DFT results

Formula & System & Method & Remark & Hole capture cross section by direct multiphonon emission at 300 K for the defect in charge state 0 [cm²] & Hole capture cross section by direct multiphonon emission at 150 K for the defect in charge state 0 [cm²] & Hole capture cross section by direct multiphonon emission at 450 K for the defect in charge state 0 [cm²] & Hole trapping coefficient at 300 K via direct multiphonon emission, trap charge state 0 prior to capture [cm³/s] & Apparent activation energy E$_σ$ for hole capture at charge 0, from the cross-section near 300 K [eV] \\
\hline
hexagonal GaN & germanium substituting for gallium paired with manganese substituting for gallium (Ge$_\text{Ga}$–Mn$_\text{Ga}$), net spin 4 μB at charge +1 and 5 μB at charge 0 & HSE06 + one-dimensional multiphonon theory & from an extrapolated curve; such values missed their lab check badly, and real capture can be far faster & 4.1e-17 & 4e-17 & 5.3e-17 & 4.1e-10 & 0.01 \\